Calculated properties

With HISS, we obtain for a missing oxygen atom near the interface of o-Hf₀.₅Zr₀.₅O₂(100) on a-Al₂O₃ (z = 0.0 Å into amorphous Al₂O₃, with z = 0 at interface 1) (remark: one site in one model; the same calculation in HSE06 missed its lab check) an Et − EV (+1/0, o-Hf₀.₅Zr₀.₅O₂) of 5.24 eV.

With HISS, we obtain for an O vacancy with 2 N in place of 2 O beside it near the interface of orthorhombic Hf0.5Zr0.5O2(100) on amorphous SiO2 (0.3 Å into the orthorhombic Hf0.5Zr0.5O2 from interface 1) (remark: one site in one model; a metastable level in HSE06; a nearby site is lower; a lower state of another sort isn't counted; includes a wider rearrangement of the stack; the same calculation in HSE06 missed its lab check) an Et − EV (+4/+3, o-Hf₀.₅Zr₀.₅O₂) of 1.30 eV.